{"formula": "interface between YPd3 and Si(110)", "xc": "r2SCAN", "γ_int [J/m²]": -0.18}
{"formula": "TiSi2(021) (Cmcm)/Dy2O2Te(103) junction", "xc": "r²SCAN+rVV10", "remark": "this method failed a lab check: work of separation", "work per unit area to separate the interface into two free surfaces [J/m²]": 0.97}
{"formula": "amorphous Al2Sr2O5 on GaN", "xc": "dielectric-dependent PBE0", "remark": "a learned potential made the glass", "calculated Eg of the dielectric [eV]": 6.144}
{"formula": "CoNb on amorphous HfO2", "xc": "r2SCAN", "remark": "a learned potential made the glass; this method failed a lab check: effective work function on HfO₂", "effective workfunction Φ_eff [eV]": 3.805}
{"formula": "Ag(001) on top of β-gallia-type Ga2O3(010)", "xc": "r²SCAN+rVV10", "interlayer distance at the interface [Å]": 2.07}
{"formula": "Ag(111) on top of LaAlO3(10−10)", "xc": "r²SCAN+rVV10", "remark": "this method failed a lab check: a work of adhesion's change between two substrates", "reversible work per unit area to separate the interface into two free surfaces [J/m²]": 0.72, "W_adh (upper limit 2 × metal surface energy) [J/m²]": 0.72, "angle of contact [deg]": 115}
{"formula": "interface between V3Ge and GaN(10-10)", "xc": "r2SCAN", "γ_int [J/m²]": 1.80}
{"formula": "tetragonal HfO2(101) contacted by Hf(0001)", "xc": "r²SCAN+rVV10 with HSE06 band edges", "remark": "this method failed a lab check: a barrier's change between two metals on one substrate", "n-SBH [eV]": 1.37, "p-SBH [eV]": 4.93, "lab value": "Hf on HfO2: Schottky barrier for electrons = 2.15 eV (passive film grown on the metal, in electrolyte, internal photoemission)"}